{"compound": "free-standing monolayer 1H-MoS2 with a 21.8°, S-S-bonded 5-7 tilt boundary and one adsorbed Sb atom", "method": "rev-vdW-DF2 on r2SCAN+rVV10 geometries", "remark": "the same calculation in r2SCAN+rVV10 missed its lab check", "E_ads at the most favorable site, referenced to the isolated atom, positive for binding [eV]": 0.84, "transition-state energy relative to the isolated atom, for passage through the sheet [eV]": 0.27, "lowest-energy-site energy with respect to an adatom on the pristine monolayer [eV]": -0.34, "saddle-point energy for permeation through the sheet, relative to an adatom on the pristine sheet [eV]": 0.76}
{"compound": "Ta", "space_group": "Im-3m, No. 229", "system": "H-N interstitial pair, supercell with 108 lattice sites", "method": "PBEsol on rescaled r2SCAN geometries", "remark": "not checked against measurements", "maximum binding energy among the configurations examined (attraction positive) [eV]": 0.064}
{"compound": "Cu", "space_group": "Fm-3m, No. 225", "system": "Ru-F complex formed by replacing two Cu atoms with one Ru and one F, supercell size 108 sites, actual separation 4.34 Å, lattice-site separation 4.37 Å, 1 shared neighboring host atom", "method": "RPBE on rescaled r2SCAN geometries", "remark": "the same calculation in r2SCAN missed its lab check on indium's pairs in Cu and Ag", "E_bind (> 0 attractive, < 0 repulsive) [eV]": 0.024}
{"compound": "lone Cs atom on a substrate-free pristine 1H-MoS2 single layer", "method": "HSE06+rVV10 on r2SCAN+rVV10 geometries", "remark": "the same calculation in r2SCAN+rVV10 missed its lab check", "E_ads at the most favorable site, referenced to the isolated atom, positive for binding [eV]": 2.18, "transition-state energy relative to the isolated atom, for passage through the sheet [eV]": 11.06}
{"compound": "one Zn atom on free-standing graphene with a four-atom hole (one C and its three neighbours)", "method": "r2SCAN+rVV10", "remark": "this method missed its lab check", "E_ads at the most favorable site, referenced to the isolated atom, positive for binding [eV]": 0.16, "adsorption energy at the most stable site relative to bulk Zn, negative if more stable than the bulk [eV]": 1.52, "lowest-energy-site energy with respect to an adatom on the pristine monolayer [eV]": -0.02}
{"compound": "single Ag atom on unsupported 1H-phase MoS2 monolayer with one substitutional O at an upper-face S site", "method": "rev-vdW-DF2 on r2SCAN+rVV10 geometries", "remark": "the same calculation in r2SCAN+rVV10 missed its lab check", "E_ads at the most favorable site, referenced to the isolated atom, positive for binding [eV]": 0.73, "transition-state energy relative to the isolated atom, for passage through the sheet [eV]": 5.44, "lowest-energy-site energy with respect to an adatom on the pristine monolayer [eV]": -0.02, "saddle-point energy for permeation through the sheet, relative to an adatom on the pristine sheet [eV]": 6.15}
{"compound": "one Nb atom on a perfect GaS monolayer without a substrate", "method": "RPBE on r2SCAN+rVV10 geometries", "remark": "the same calculation in r2SCAN+rVV10 missed its lab check; a lower state that displaces an atom of the sheet isn't counted", "E_ads at the most favorable site, referenced to the isolated atom, positive for binding [eV]": 3.04}
{"compound": "one Fe atom on free-standing monolayer h-BN with a six-atom hole (one ring) whose 6 rim atoms each carry one H", "method": "rev-vdW-DF2 on r2SCAN+rVV10 geometries", "remark": "the same calculation in r2SCAN+rVV10 missed its lab check", "E_ads at the most favorable site, referenced to the isolated atom, positive for binding [eV]": 0.56, "lowest-energy-site energy with respect to an adatom on the pristine monolayer [eV]": -0.27}